Relaxed structures from a DFT study of Ga on Si's site near the interface of amorphous SiO2 on amorphous InGaZnO4 (model 2)

They can include metastable forms and reference structures, such as a clean host or a free molecule. Learned potentials proposed many of the starting structures, and made any amorphous part.

A periodic cell (Ga21In20O150Si34Zn20, net moment 1 μB), relaxed in r2SCAN:
245
Lattice="11 0 0 0 11 0 0 0 26.7144" pbc="T T T"
In 8.396 5.794 0.102
In 10.996 9.033 0.083
Zn 9.027 1.161 0.238
O 6.989 1.46 0.157
O 3.526 9.058 0.158
O 7.245 3.958 0.544
Zn 10.725 3.523 0.616
O 6.702 6.917 0.754
O 6.794 9.493 0.921
Zn 5.902 0.188 0.994
O 9.742 10.548 1.002
Ga 2.547 10.523 1.11
Zn 2.671 7.565 1.246
O 9.731 7.812 1.313
Zn 2.354 2.55 1.725
O 3.958 6.237 1.699
O 4.232 0.049 1.798
O 9.543 2.413 1.798
O 1.444 9.179 1.819
O 1.02 4.075 2.019
O 9.072 5.329 2.105
O 1.626 0.849 2.164
In 8.482 9.227 2.277
Zn 10.563 0.724 2.449
Zn 10.698 6.555 2.37
In 7.889 3.435 2.588
In 5.721 6.651 2.603
O 1.484 6.831 2.942
O 3.521 3.319 2.982
In 2.828 5.239 3.188
O 6.596 1.991 3.353
O 7.465 7.633 3.471
Ga 4.564 10.249 3.459
O 8.928 10.813 3.548
Ga 1.62 8.583 3.638
O 6.747 5.061 3.658
O 3.527 8.745 3.711
In 0.045 3.597 3.785
O 6.362 10.177 3.765
Ga 8.489 5.976 3.851
Zn 4.815 2.388 4.018
Zn 1.916 0.822 4.258
O 0.156 1.629 4.253
Ga 7.353 0.666 4.433
O 9.136 4.059 4.405
O 4.438 6.247 4.425
O 10.064 6.734 4.436
O 3.859 0.616 4.482
O 0.914 10.004 4.619
Zn 10.08 0.086 5.146
O 1.526 4.633 5.073
Zn 6.881 8.672 5.124
Ga 5.728 5.136 5.346
Ga 3.705 7.705 5.45
O 4.563 3.631 5.604
O 1.777 7.76 5.552
O 8.63 1.341 5.651
O 5.021 8.995 5.965
Ga 2.751 3.601 6.109
In 0.23 6.307 6.136
O 8.306 9.549 6.117
O 6.174 0.951 6.21
O 6.657 6.733 6.158
O 2.352 1.783 6.261
In 9.035 3.243 6.42
O 7.035 4.224 6.422
In 4.301 0.059 6.491
Ga 1.085 9.459 6.46
O 10.964 10.94 6.926
O 3.959 6.649 7.021
O 9.547 5.285 7.099
Zn 6.135 2.675 7.243
O 2.686 9.877 7.248
Zn 7.851 0.374 7.279
Ga 7.748 5.786 7.343
Ga 0.877 1.455 7.386
O 10.887 2.996 7.426
Zn 5.545 7.723 7.486
O 10.882 8.306 7.475
Ga 9.066 8.837 7.591
O 2.747 4.093 7.876
O 8.02 2.254 8.118
O 1.049 6.089 8.219
Ga 2.95 5.926 8.343
O 8.31 7.365 8.402
O 4.434 0.608 8.558
Zn 0.12 4.418 8.734
Zn 3.321 2.472 8.814
O 8.355 10.114 8.787
O 5.373 3.063 8.968
O 5.41 8.712 9.043
O 1.665 1.363 9.05
O 7.142 5.282 9.088
In 3.547 9.717 9.15
Ga 0.677 7.804 9.243
O 2.574 7.768 9.542
Ga 8.567 2.674 9.798
O 4.111 5.721 9.801
Ga 5.614 4.625 9.914
Ga 8.696 6.137 9.862
Zn 9.804 10.599 10.023
O 9.458 4.366 10.107
O 0.433 9.533 10.07
O 9.958 1.52 10.152
In 7.016 8.956 10.288
In 5.249 1.351 10.411
O 10.374 7.028 10.35
Ga 0.714 1.961 10.48
O 1.033 3.806 10.713
O 3.628 2.619 10.788
O 3.486 10.595 11.032
O 7.306 2.143 11.072
Ga 3.705 7.073 11.108
O 7.896 7.164 11.185
O 6.065 10.618 11.287
O 8.692 9.787 11.523
Ga 2.725 3.937 11.598
O 5.788 4.71 11.747
In 1.575 10.096 11.719
O 5.315 7.838 11.839
Zn 10.43 4.467 11.883
O 0.93 1.066 12.047
O 2.921 5.706 12.215
In 9.59 8.05 12.292
O 2.727 8.281 12.25
In 7.567 0.419 12.453
O 10.839 6.298 12.506
Zn 6.907 3.391 12.68
In 4.417 9.636 12.712
In 6.714 6.358 12.751
Zn 1.507 7.05 13.146
O 8.148 4.777 13.192
O 0.307 8.957 13.317
O 2.681 3.39 13.363
O 6.147 1.831 13.48
O 10.499 3.402 13.472
O 8.964 0.724 13.819
In 1.041 2.065 13.845
O 2.395 10.48 13.775
O 8.236 7.551 13.876
In 3.495 5.052 14.231
O 5.606 10.461 14.152
O 5.28 6.223 14.38
Si 1.108 9.833 14.482
Ga 9.225 4.14 14.594
Si 5.611 0.966 14.763
O 0.138 0.047 14.965
O 2.165 6.508 15.019
Si 9.494 0.026 15.143
O 4.156 1.501 15.249
Si 8.18 8.114 15.403
O 8.94 9.532 15.38
O 7.999 3.146 15.488
O 4.013 8.227 15.594
O 1.674 2.474 15.7
Si 5.298 7.24 15.68
O 6.592 8.162 15.758
O 1.425 8.906 15.756
O 10.07 5.07 15.91
Si 2.511 7.754 16.038
O 6.591 1.05 16.058
Si 3.186 2.415 16.142
O 3.917 3.981 16.141
O 9.199 0.916 16.44
Si 7.913 1.909 16.491
O 8.826 7.234 16.568
O 5.098 6.232 16.93
Si 9.456 5.857 17.157
Si 4.678 4.753 17.42
O 2.53 7.506 17.621
O 3.172 1.988 17.685
O 5.946 3.933 17.893
O 7.925 2.381 18.045
O 8.309 5.051 17.984
O 10.558 6.292 18.263
O 0.755 0.823 18.427
Si 7.432 3.826 18.547
O 3.644 4.848 18.634
Si 2.029 1.809 18.807
Si 2.604 7.938 19.186
O 1.414 3.222 19.291
O 9.876 9.813 19.3
O 3.01 9.483 19.426
Si 10.87 0.091 19.588
Si 10.893 6.607 19.807
O 1.19 7.565 19.849
O 2.908 1.106 19.978
O 3.71 7.072 19.966
Si 3.834 5.478 20.125
O 7.389 3.846 20.163
O 9.951 1.181 20.384
Si 2.581 10.619 20.515
O 0.159 5.189 20.572
O 9.753 7.488 20.565
O 0.984 10.528 20.635
Si 1.295 4.033 20.688
O 5.294 5.258 20.702
Si 9.324 9.043 20.666
O 2.696 4.784 21.031
O 7.73 9.098 21.013
Si 6.503 4.451 21.375
Si 9.411 0.65 21.827
O 1.04 2.907 21.823
O 7.789 0.59 21.94
O 9.851 10.045 21.887
O 3.223 10.474 21.963
O 5.844 3.269 22.257
O 7.345 5.473 22.272
Si 7.266 10.06 22.264
O 5.677 9.909 22.356
O 10.054 1.587 22.969
Si 4.404 10.626 23.029
Si 0.49 2.308 23.208
O 4.851 1.129 23.402
O 9.622 5.005 23.427
O 8.794 7.42 23.391
Si 8.255 5.889 23.537
Si 5.294 2.655 23.624
O 7.865 9.77 23.753
O 1.398 1.241 24.046
O 3.945 3.393 24.201
O 0.499 3.515 24.267
O 0.938 6.04 24.296
Si 8.874 8.678 24.409
O 3.881 9.928 24.38
Si 10.782 4.923 24.521
O 6.454 2.838 24.758
O 3.224 7.361 24.819
O 7.549 5.641 24.941
O 10.321 9.162 24.86
Si 2.058 6.395 25.409
Si 4.002 8.676 25.381
O 5.587 8.345 25.46
Si 1.213 1.28 25.671
Si 3.462 3.545 25.734
O 8.164 8.192 25.817
O 2.748 4.979 25.937
O 10.236 4.935 26.071
O 10.79 1.841 26.207
O 2.385 2.378 26.275
O 1.54 10.82 26.273
Si 6.37 2.921 26.379
O 1.306 7.166 26.613
Si 6.735 8.264 26.562
O 4.764 3.196 26.683

A periodic cell (Ga21In20O150Si34Zn20, net moment 1 μB), relaxed in r2SCAN:
245
Lattice="11 0 0 0 11 0 0 0 26.7144" pbc="T T T"
In 8.381 5.782 0.09
In 10.986 9.046 0.094
Zn 9.014 1.175 0.238
O 6.974 1.46 0.164
O 3.522 9.073 0.165
O 7.233 3.957 0.548
Zn 10.72 3.534 0.617
O 6.698 6.913 0.75
O 6.793 9.491 0.922
Zn 5.887 0.176 0.979
O 9.726 10.567 1.023
Ga 2.542 10.535 1.12
Zn 2.662 7.579 1.249
O 9.729 7.84 1.334
Zn 2.354 2.561 1.72
O 3.949 6.247 1.688
O 4.227 0.064 1.807
O 9.534 2.424 1.793
O 1.433 9.196 1.827
O 1.015 4.081 2.02
O 9.066 5.336 2.096
O 1.629 0.863 2.184
In 8.471 9.242 2.292
Zn 10.572 0.751 2.443
Zn 10.692 6.564 2.368
In 7.883 3.439 2.591
In 5.711 6.656 2.594
O 1.479 6.844 2.934
O 3.521 3.329 2.977
In 2.82 5.248 3.179
O 6.599 2.006 3.388
O 7.458 7.64 3.464
Ga 4.561 10.259 3.465
O 6.74 5.067 3.644
Ga 1.606 8.593 3.645
O 8.926 10.845 3.564
O 3.514 8.763 3.712
In 0.044 3.616 3.792
Ga 8.481 5.983 3.842
O 6.364 10.184 3.759
Zn 4.805 2.395 4.019
Zn 1.914 0.851 4.286
O 0.138 1.641 4.252
O 9.128 4.059 4.403
O 4.423 6.253 4.411
O 10.061 6.731 4.423
O 3.865 0.619 4.504
Ga 7.337 0.669 4.46
O 0.88 10.018 4.623
Zn 10.083 0.078 5.143
O 1.524 4.649 5.068
Zn 6.878 8.668 5.123
Ga 5.715 5.139 5.328
Ga 3.699 7.71 5.446
O 1.772 7.779 5.54
O 4.556 3.636 5.605
O 8.651 1.33 5.681
O 5.023 9.001 5.955
Ga 2.744 3.624 6.114
In 0.217 6.322 6.138
O 6.629 6.725 6.124
O 8.315 9.555 6.088
O 6.2 0.95 6.216
O 2.324 1.81 6.235
In 9.036 3.272 6.428
O 7.027 4.217 6.398
In 4.322 0.041 6.506
Ga 1.075 9.469 6.466
O 10.966 10.973 6.915
O 3.957 6.66 7.014
O 9.518 5.317 7.086
Zn 6.133 2.685 7.241
O 2.681 9.884 7.247
Zn 7.876 0.382 7.313
Ga 7.716 5.79 7.325
Ga 0.87 1.492 7.387
O 10.879 3.032 7.432
O 10.857 8.312 7.437
Zn 5.548 7.726 7.487
Ga 9.035 8.822 7.58
O 2.771 4.1 7.882
O 7.999 2.274 8.125
O 1.051 6.084 8.18
Ga 2.952 5.949 8.351
O 8.194 7.387 8.362
O 4.426 0.616 8.561
Zn 3.345 2.48 8.822
Zn 0.127 4.437 8.778
O 8.364 10.118 8.773
O 1.677 1.418 9.041
O 5.368 3.062 8.966
O 5.408 8.748 9.021
O 7.16 5.233 9.067
Ga 0.653 7.807 9.224
In 3.523 9.704 9.161
O 2.564 7.738 9.529
Ga 8.585 2.682 9.816
O 4.135 5.729 9.793
Ga 8.707 6.143 9.818
Ga 5.63 4.63 9.928
O 0.494 9.567 10.004
Zn 9.815 10.562 10.03
O 9.967 1.498 10.111
O 9.48 4.364 10.115
O 10.317 7.063 10.235
In 7.007 8.913 10.302
In 5.267 1.316 10.433
Ga 0.702 1.968 10.487
O 1.051 3.811 10.717
O 3.669 2.623 10.783
O 3.489 10.578 11.039
O 7.317 2.118 11.067
Ga 3.697 7.059 11.121
O 7.873 7.116 11.161
O 6.077 10.59 11.293
O 8.712 9.728 11.501
Ga 2.734 3.923 11.607
In 1.563 10.08 11.721
O 5.801 4.685 11.754
O 5.307 7.833 11.831
Zn 10.48 4.571 11.922
O 0.955 1.066 12.037
O 2.946 5.681 12.219
In 9.634 7.951 12.255
O 2.707 8.252 12.262
In 7.592 0.368 12.453
Zn 6.931 3.369 12.698
O 10.816 6.283 12.732
In 4.395 9.612 12.741
In 6.721 6.347 12.758
O 8.137 4.772 13.222
Zn 1.487 7.01 13.182
O 0.297 9.028 13.277
O 2.703 3.362 13.361
O 10.479 3.354 13.435
O 6.163 1.798 13.466
O 8.981 0.67 13.822
In 1.032 2.058 13.848
O 8.194 7.599 13.837
O 2.422 10.476 13.777
In 3.515 5.035 14.235
O 5.615 10.437 14.153
O 5.289 6.228 14.382
Si 1.12 9.833 14.467
Ga 9.253 4.13 14.588
Si 5.626 0.945 14.758
O 0.166 0.05 14.986
O 2.209 6.476 15.052
O 4.174 1.486 15.248
Si 9.519 10.996 15.155
Si 8.189 8.098 15.383
O 8.982 9.5 15.421
O 8.018 3.126 15.476
O 4.029 8.237 15.597
O 1.693 2.477 15.693
Si 5.311 7.243 15.684
O 1.426 8.873 15.721
O 6.609 8.157 15.783
O 10.115 4.982 15.947
Si 2.53 7.746 16.037
O 6.607 1.033 16.052
Si 3.204 2.402 16.138
O 3.941 3.964 16.14
O 9.212 0.899 16.442
Si 7.928 1.895 16.483
O 8.837 7.157 16.499
O 5.098 6.23 16.929
Si 9.48 5.818 17.148
Si 4.69 4.749 17.418
O 2.539 7.529 17.625
O 3.177 1.975 17.683
O 5.96 3.937 17.896
O 7.928 2.366 18.039
O 8.337 5.032 18.002
O 10.563 6.309 18.255
O 0.756 0.821 18.428
Si 7.445 3.811 18.547
O 3.651 4.841 18.628
Si 2.031 1.807 18.802
Si 2.61 7.943 19.192
O 1.415 3.22 19.286
O 9.874 9.815 19.305
O 3.018 9.486 19.444
Si 10.868 0.092 19.587
Si 10.896 6.613 19.8
O 1.195 7.569 19.852
O 2.905 1.11 19.983
O 3.713 7.068 19.966
Si 3.837 5.474 20.118
O 7.391 3.827 20.165
O 9.95 1.182 20.385
Si 2.578 10.625 20.522
O 0.162 5.192 20.563
O 9.756 7.489 20.567
O 0.981 10.531 20.638
Si 1.296 4.035 20.68
O 5.298 5.253 20.697
Si 9.323 9.043 20.669
O 2.7 4.781 21.025
O 7.729 9.097 21.019
Si 6.508 4.448 21.369
Si 9.41 0.651 21.828
O 1.038 2.913 21.821
O 7.788 0.591 21.946
O 9.847 10.046 21.892
O 3.214 10.488 21.975
O 5.846 3.275 22.264
O 7.35 5.477 22.26
Si 7.262 10.061 22.266
O 5.672 9.917 22.359
O 10.053 1.591 22.97
Si 4.401 10.635 23.034
Si 0.489 2.313 23.204
O 4.848 1.136 23.41
O 9.621 5.005 23.424
O 8.803 7.421 23.396
Si 8.255 5.891 23.528
Si 5.29 2.663 23.626
O 7.856 9.767 23.758
O 1.394 1.246 24.049
O 3.939 3.402 24.203
O 0.5 3.52 24.267
O 0.932 6.049 24.299
Si 8.872 8.681 24.411
O 3.88 9.938 24.388
Si 10.78 4.927 24.518
O 6.446 2.842 24.765
O 3.216 7.372 24.829
O 7.541 5.64 24.928
O 10.312 9.179 24.872
Si 2.049 6.406 25.414
Si 3.998 8.686 25.388
O 5.582 8.351 25.467
Si 1.204 1.289 25.672
Si 3.453 3.554 25.734
O 8.164 8.185 25.819
O 2.739 4.987 25.94
O 10.23 4.94 26.068
O 10.78 1.847 26.21
O 2.374 2.387 26.277
O 1.529 10.832 26.287
Si 6.356 2.922 26.383
O 1.295 7.177 26.618
Si 6.735 8.262 26.562
O 4.752 3.2 26.687

A periodic cell (Ga21In20O150Si34Zn20, charge +1), relaxed in r2SCAN:
245
Lattice="11 0 0 0 11 0 0 0 26.7144" pbc="T T T"
In 8.363 5.76 0.063
In 0 9.056 0.101
Zn 9.014 1.189 0.23
O 6.978 1.458 0.171
O 3.532 9.071 0.177
O 7.231 3.949 0.548
Zn 10.723 3.542 0.608
O 6.699 6.905 0.753
O 6.797 9.485 0.923
Zn 5.881 0.163 0.952
O 9.732 10.589 1.047
Ga 2.555 10.537 1.124
Zn 2.663 7.585 1.252
O 9.748 7.881 1.365
Zn 2.349 2.559 1.703
O 3.943 6.243 1.685
O 4.235 0.071 1.814
O 9.542 2.432 1.801
O 1.445 9.203 1.835
O 1.02 4.082 2.017
O 9.071 5.351 2.081
O 1.631 0.861 2.208
In 8.456 9.242 2.305
Zn 10.695 6.568 2.358
Zn 10.555 0.754 2.465
In 7.88 3.443 2.584
In 5.709 6.651 2.588
O 1.484 6.852 2.925
O 3.503 3.312 2.984
In 2.814 5.242 3.17
O 6.603 2.015 3.401
O 7.455 7.639 3.465
Ga 4.577 10.255 3.467
O 6.744 5.067 3.635
O 8.954 10.854 3.562
Ga 1.614 8.598 3.651
O 3.526 8.761 3.711
In 0.042 3.614 3.783
Ga 8.485 5.986 3.83
O 6.385 10.187 3.764
Zn 4.801 2.387 4.013
O 0.127 1.629 4.24
Zn 1.92 0.861 4.308
O 9.129 4.059 4.394
O 4.422 6.242 4.405
O 10.067 6.729 4.416
O 3.874 0.608 4.515
Ga 7.334 0.682 4.472
O 0.884 10.022 4.633
O 1.523 4.654 5.054
Zn 6.892 8.658 5.129
Zn 10.071 0.036 5.171
Ga 5.72 5.133 5.318
Ga 3.708 7.7 5.44
O 1.781 7.779 5.534
O 4.561 3.628 5.602
O 8.661 1.32 5.688
O 5.038 8.991 5.95
Ga 2.745 3.631 6.097
In 0.218 6.323 6.132
O 6.631 6.723 6.118
O 8.357 9.548 6.063
O 6.213 0.945 6.221
O 2.292 1.822 6.192
In 9.034 3.276 6.42
O 7.029 4.215 6.39
In 4.35 0.013 6.513
Ga 1.09 9.464 6.472
O 10.976 10.973 6.921
O 3.96 6.655 7.011
O 9.519 5.32 7.08
Zn 6.129 2.69 7.233
O 2.694 9.884 7.248
Zn 7.886 0.395 7.331
Ga 7.718 5.791 7.318
Ga 0.867 1.505 7.379
O 10.87 3.037 7.427
O 10.866 8.311 7.435
Zn 5.55 7.714 7.491
Ga 9.044 8.82 7.58
O 2.771 4.093 7.869
O 7.987 2.284 8.125
O 1.053 6.08 8.173
Ga 2.951 5.947 8.348
O 8.191 7.388 8.354
O 4.427 0.621 8.562
Zn 3.36 2.487 8.82
Zn 0.112 4.444 8.772
O 8.368 10.119 8.761
O 1.691 1.44 9.025
O 5.352 3.067 8.954
O 5.412 8.761 9.008
O 7.157 5.233 9.057
Ga 0.654 7.806 9.225
In 3.523 9.701 9.168
O 2.564 7.735 9.527
Ga 8.584 2.68 9.819
O 4.127 5.723 9.793
Ga 8.702 6.143 9.816
Ga 5.63 4.636 9.923
O 0.496 9.571 9.995
Zn 9.81 10.559 10.036
O 9.974 1.497 10.081
O 9.478 4.364 10.111
O 10.313 7.064 10.226
In 6.996 8.903 10.313
In 5.267 1.308 10.443
Ga 0.704 1.973 10.476
O 1.054 3.814 10.709
O 3.674 2.626 10.779
O 3.488 10.576 11.043
O 7.314 2.11 11.062
Ga 3.693 7.054 11.125
O 7.869 7.109 11.16
O 6.073 10.583 11.294
O 8.709 9.723 11.497
Ga 2.733 3.928 11.604
O 5.804 4.681 11.745
In 1.557 10.078 11.72
O 5.304 7.836 11.822
Zn 10.492 4.58 11.914
O 0.95 1.066 12.024
O 2.948 5.679 12.224
In 9.633 7.943 12.257
O 2.703 8.248 12.261
In 7.576 0.353 12.471
Zn 6.93 3.366 12.692
O 10.817 6.282 12.733
In 6.714 6.346 12.76
In 4.385 9.606 12.757
O 8.131 4.767 13.214
Zn 1.482 7.01 13.19
O 0.297 9.028 13.272
O 2.706 3.352 13.352
O 10.484 3.358 13.425
O 6.149 1.805 13.46
O 8.986 0.687 13.81
In 1.034 2.047 13.84
O 8.191 7.591 13.831
O 2.42 10.477 13.77
O 5.627 10.444 14.144
In 3.504 5.027 14.249
O 5.283 6.222 14.376
Si 1.119 9.832 14.465
Ga 9.257 4.137 14.575
Si 5.619 0.952 14.757
O 0.165 0.054 14.974
Si 9.517 0.002 15.144
O 2.202 6.476 15.053
O 4.163 1.478 15.249
Si 8.186 8.101 15.375
O 8.972 9.507 15.391
O 8.032 3.127 15.469
O 4.026 8.234 15.585
O 1.691 2.494 15.678
Si 5.307 7.237 15.681
O 1.425 8.874 15.716
O 6.607 8.151 15.775
O 10.105 4.991 15.943
O 6.606 1.051 16.043
Si 2.528 7.747 16.039
Si 3.197 2.399 16.142
O 3.938 3.957 16.142
O 9.211 0.897 16.435
Si 7.933 1.898 16.484
O 8.85 7.17 16.489
O 5.092 6.225 16.924
Si 9.473 5.829 17.153
Si 4.685 4.746 17.422
O 2.541 7.533 17.625
O 3.155 1.964 17.681
O 5.956 3.929 17.892
O 7.938 2.376 18.034
O 8.319 5.042 17.986
O 10.554 6.305 18.261
O 0.741 0.82 18.438
Si 7.44 3.817 18.545
O 3.646 4.84 18.629
Si 2.018 1.802 18.812
Si 2.605 7.945 19.194
O 1.408 3.22 19.29
O 9.862 9.813 19.319
O 3.012 9.488 19.449
Si 10.858 0.089 19.601
Si 10.892 6.613 19.808
O 1.188 7.571 19.848
O 2.897 1.108 19.99
O 3.707 7.067 19.967
Si 3.833 5.474 20.119
O 7.392 3.833 20.161
O 9.941 1.179 20.402
Si 2.571 10.623 20.53
O 0.16 5.193 20.569
O 9.751 7.486 20.576
O 0.974 10.528 20.649
Si 1.293 4.035 20.684
O 5.296 5.255 20.691
Si 9.317 9.039 20.683
O 2.698 4.778 21.029
O 7.722 9.091 21.037
Si 6.51 4.459 21.364
Si 9.406 0.646 21.845
O 1.035 2.914 21.827
O 9.841 10.04 21.91
O 7.784 0.586 21.971
O 3.204 10.481 21.985
O 7.36 5.496 22.24
O 5.854 3.291 22.271
Si 7.255 10.056 22.281
O 5.665 9.915 22.375
O 10.053 1.586 22.986
Si 4.394 10.639 23.038
Si 0.488 2.312 23.208
O 4.836 1.145 23.402
O 9.62 4.995 23.422
O 8.831 7.418 23.411
Si 8.26 5.892 23.515
Si 5.287 2.668 23.622
O 7.842 9.753 23.777
O 1.396 1.246 24.056
O 3.94 3.409 24.208
O 0.503 3.518 24.277
O 0.929 6.053 24.305
Si 8.873 8.68 24.421
O 3.881 9.952 24.406
Si 10.781 4.926 24.514
O 6.441 2.833 24.767
O 3.214 7.378 24.839
O 7.525 5.634 24.906
O 10.302 9.209 24.894
Si 2.046 6.409 25.417
Si 4.002 8.69 25.39
O 5.585 8.351 25.471
Si 1.204 1.292 25.674
Si 3.453 3.56 25.736
O 8.175 8.165 25.831
O 2.735 4.991 25.949
O 10.226 4.943 26.066
O 10.781 1.849 26.22
O 2.373 2.39 26.288
O 1.529 10.839 26.305
Si 6.35 2.915 26.381
O 1.293 7.184 26.625
Si 6.74 8.254 26.562
O 4.749 3.2 26.694

A periodic cell (Ga21In20O150Si34Zn20, charge -1), relaxed in r2SCAN:
245
Lattice="11 0 0 0 11 0 0 0 26.7144" pbc="T T T"
In 8.4 5.781 0.112
In 10.998 9.014 0.088
Zn 9.026 1.138 0.243
O 6.988 1.44 0.162
O 3.522 9.042 0.161
O 7.242 3.944 0.547
Zn 10.716 3.503 0.628
O 6.702 6.907 0.751
O 6.804 9.487 0.922
O 9.746 10.526 1.003
Zn 5.922 0.19 1.063
Ga 2.546 10.506 1.122
Zn 2.669 7.548 1.256
O 9.726 7.786 1.305
Zn 2.345 2.526 1.74
O 3.959 6.216 1.685
O 4.229 0.028 1.814
O 9.528 2.387 1.787
O 1.438 9.16 1.821
O 1.012 4.047 2.027
O 9.073 5.303 2.102
O 1.624 0.827 2.172
In 8.486 9.208 2.286
Zn 10.695 6.537 2.378
Zn 10.559 0.709 2.461
In 7.884 3.409 2.596
In 5.716 6.632 2.6
O 3.553 3.312 2.937
O 1.488 6.812 2.928
In 2.833 5.218 3.188
O 6.587 1.956 3.344
O 7.467 7.61 3.46
Ga 4.558 10.229 3.48
O 8.925 10.805 3.544
O 6.741 5.037 3.643
Ga 1.619 8.559 3.649
O 3.525 8.723 3.7
In 0.048 3.59 3.81
O 6.363 10.164 3.753
Ga 8.485 5.949 3.853
Zn 4.803 2.365 4.019
O 0.145 1.613 4.244
Zn 1.907 0.808 4.295
O 9.127 4.04 4.402
O 4.428 6.23 4.408
O 10.07 6.706 4.416
O 3.858 0.596 4.503
Ga 7.346 0.648 4.455
O 0.908 9.988 4.618
O 1.535 4.619 5.064
Zn 6.884 8.65 5.118
Zn 10.067 0.063 5.157
Ga 5.711 5.109 5.334
O 1.781 7.743 5.535
Ga 3.705 7.684 5.453
O 4.539 3.618 5.577
O 8.634 1.34 5.653
O 5.026 8.979 5.947
Ga 2.744 3.592 6.128
In 0.218 6.302 6.145
O 6.635 6.701 6.111
O 8.322 9.538 6.076
O 6.187 0.929 6.219
O 2.328 1.777 6.246
In 9.04 3.244 6.439
O 7.015 4.19 6.405
In 4.316 0.029 6.515
Ga 1.078 9.452 6.463
O 10.973 10.944 6.924
O 3.973 6.632 7.013
O 9.513 5.299 7.068
O 2.69 9.842 7.242
Zn 7.884 0.375 7.3
Zn 6.162 2.647 7.277
Ga 7.713 5.766 7.322
Ga 0.87 1.463 7.403
O 10.904 3.022 7.421
O 10.858 8.283 7.423
Zn 5.563 7.708 7.484
Ga 9.037 8.803 7.57
O 2.781 4.081 7.889
O 8.047 2.25 8.133
O 1.06 6.06 8.176
O 8.184 7.371 8.346
Ga 2.965 5.928 8.354
O 4.423 0.583 8.569
Zn 3.339 2.458 8.841
Zn 0.155 4.405 8.794
O 8.375 10.101 8.763
O 5.386 3.027 8.987
O 5.416 8.721 9.024
O 1.668 1.384 9.055
O 7.174 5.21 9.067
Ga 0.656 7.782 9.218
In 3.529 9.679 9.163
O 2.571 7.708 9.527
Ga 8.607 2.667 9.823
O 4.155 5.713 9.79
Ga 8.719 6.128 9.807
Ga 5.641 4.598 9.926
O 0.516 9.546 9.992
Zn 9.835 10.535 10.014
O 9.976 1.472 10.142
O 9.5 4.349 10.116
O 10.318 7.047 10.216
In 7.023 8.898 10.295
In 5.271 1.307 10.43
Ga 0.713 1.942 10.507
O 1.063 3.789 10.727
O 3.653 2.569 10.812
O 3.493 10.542 11.045
O 7.34 2.108 11.081
Ga 3.7 7.035 11.121
O 7.875 7.092 11.153
O 6.092 10.578 11.289
O 8.733 9.7 11.49
Ga 2.749 3.883 11.624
In 1.567 10.053 11.726
O 5.803 4.663 11.756
O 5.307 7.812 11.834
Zn 10.518 4.591 11.927
O 0.966 1.041 12.059
O 2.956 5.652 12.214
In 9.649 7.903 12.25
O 2.705 8.219 12.269
In 7.632 0.356 12.421
Zn 6.93 3.349 12.706
In 4.399 9.589 12.738
In 6.718 6.335 12.752
O 10.78 6.259 12.824
Zn 1.468 6.976 13.164
O 8.102 4.763 13.268
O 0.293 9.033 13.277
O 10.457 3.322 13.418
O 2.688 3.357 13.393
O 6.186 1.758 13.468
O 8.165 7.618 13.827
O 2.436 10.448 13.79
O 8.967 0.612 13.852
In 1.018 2.051 13.86
In 3.518 5.033 14.232
O 5.601 10.399 14.172
O 5.292 6.221 14.394
Si 1.126 9.814 14.47
Ga 9.26 4.114 14.585
Si 5.638 0.91 14.755
O 0.172 0.025 15.008
O 2.219 6.454 15.067
O 4.192 1.474 15.246
Si 9.527 10.951 15.179
Si 8.191 8.067 15.383
O 8.036 3.095 15.488
O 9.008 9.453 15.472
O 4.035 8.223 15.626
O 1.695 2.43 15.711
Si 5.316 7.229 15.699
O 1.427 8.851 15.726
O 6.618 8.136 15.819
O 10.14 4.904 15.978
Si 2.532 7.726 16.041
O 6.613 1 16.057
Si 3.213 2.38 16.131
O 3.943 3.946 16.143
O 9.216 0.86 16.465
Si 7.936 1.861 16.486
O 8.838 7.083 16.464
O 5.103 6.209 16.943
Si 9.492 5.768 17.145
Si 4.694 4.726 17.417
O 2.533 7.506 17.633
O 3.198 1.958 17.682
O 5.965 3.916 17.902
O 7.923 2.332 18.047
O 8.35 4.999 18.023
O 10.564 6.293 18.252
O 0.771 0.797 18.423
Si 7.448 3.78 18.55
O 3.659 4.815 18.635
Si 2.046 1.786 18.792
Si 2.612 7.918 19.194
O 1.423 3.196 19.282
O 9.888 9.791 19.299
O 3.024 9.461 19.449
Si 10.88 0.071 19.58
Si 10.9 6.589 19.796
O 1.198 7.546 19.862
O 2.916 1.089 19.977
O 3.716 7.045 19.971
Si 3.843 5.45 20.121
O 7.389 3.797 20.171
O 9.958 1.161 20.375
Si 2.588 10.607 20.52
O 0.165 5.166 20.556
O 9.76 7.467 20.565
O 0.99 10.515 20.637
Si 1.301 4.01 20.676
O 5.3 5.232 20.711
Si 9.332 9.021 20.662
O 2.702 4.758 21.026
O 7.737 9.079 21.009
Si 6.509 4.418 21.375
Si 9.417 0.632 21.817
O 1.042 2.887 21.816
O 7.795 0.572 21.93
O 9.855 10.027 21.884
O 3.226 10.473 21.971
O 5.844 3.241 22.263
O 7.352 5.439 22.275
Si 7.271 10.043 22.259
O 5.682 9.893 22.354
O 10.056 1.571 22.961
Si 4.411 10.608 23.036
Si 0.494 2.289 23.203
O 4.864 1.105 23.421
O 9.632 4.994 23.426
O 8.787 7.404 23.386
Si 8.26 5.869 23.538
Si 5.299 2.635 23.634
O 7.873 9.758 23.747
O 1.397 1.221 24.044
O 3.947 3.372 24.205
O 0.503 3.497 24.26
O 0.947 6.02 24.298
Si 8.876 8.66 24.407
O 3.879 9.902 24.378
Si 10.789 4.905 24.524
O 6.46 2.824 24.763
O 3.233 7.339 24.825
O 7.56 5.623 24.944
O 10.326 9.136 24.857
Si 2.064 6.376 25.413
Si 4.004 8.658 25.39
O 5.59 8.338 25.464
Si 1.212 1.261 25.672
Si 3.462 3.522 25.739
O 8.162 8.182 25.813
O 2.751 4.957 25.938
O 10.24 4.913 26.071
O 10.788 1.823 26.202
O 2.383 2.358 26.271
O 1.543 10.803 26.275
Si 6.372 2.902 26.386
O 1.308 7.149 26.612
Si 6.739 8.259 26.567
O 4.765 3.172 26.682
